Computed values

Ba3Ca3Cr2N8 (P2_12_12_1, #19) by r²SCAN shifted to the HSE06 gap → calculated onset above band gap 0.06 eV, onset of direct absorption at 10 per μm 2.91 eV, direct absorption at 589 nm 0.00 per μm, efficiency of an ideal solar cell 0.5 μm thick by direct absorption 8.9 %
BiPtScO6 (P42nm) by r²SCAN shifted to the HSE06 gap → calculated onset above band gap 0.74 eV, onset of direct absorption at 10 per μm 2.62 eV, direct absorption at 589 nm 0.72 per μm, efficiency of an ideal solar cell 0.5 μm thick by direct absorption 14.4 %
K4OsO4 (C2/m) by r²SCAN shifted to the HSE06 gap → calculated onset above band gap 0.10 eV, onset of direct absorption at 10 per μm 4.42 eV, direct absorption at 589 nm 0.00 per μm, efficiency of an ideal solar cell 0.5 μm thick by direct absorption 4.9 %
Rb3Bi2ScS6 (C2/m, #12) by r²SCAN+rVV10 shifted to the HSE06 gap → calculated onset above band gap 0.55 eV, onset of direct absorption at 10 per μm 3.16 eV, direct absorption at 589 nm 0.00 per μm, efficiency of an ideal solar cell 0.5 μm thick by direct absorption 3.1 %
Bi3S4Cl (C2/m, #12) by r²SCAN shifted to the HSE06 gap + SOC → calculated onset above band gap 0.30 eV, onset of direct absorption at 10 per μm 1.59 eV, direct absorption at 589 nm 21 per μm, efficiency of an ideal solar cell 0.5 μm thick by direct absorption 12.2 %
K2HoErTe4 (P2/m, #10) by r²SCAN+rVV10 shifted to the HSE06 gap (remark: 4f levels left out) → calculated onset above band gap 1.01 eV, onset of direct absorption at 10 per μm 2.99 eV, direct absorption at 589 nm 0.00 per μm, efficiency of an ideal solar cell 0.5 μm thick by direct absorption 3.4 %
PbCrSeO6 (C2, #5) by r²SCAN shifted to the HSE06 gap → calculated onset above band gap 0.06 eV, onset of direct absorption at 10 per μm 2.05 eV, direct absorption at 589 nm 13 per μm, efficiency of an ideal solar cell 0.5 μm thick by direct absorption 20.6 %
CsP5 (Pmc2_1, #26) by r²SCAN+rVV10 shifted to the HSE06 gap → calculated onset above band gap 0.01 eV, onset of direct absorption at 10 per μm 2.67 eV, direct absorption at 589 nm 0.00 per μm, efficiency of an ideal solar cell 0.5 μm thick by direct absorption 19.7 %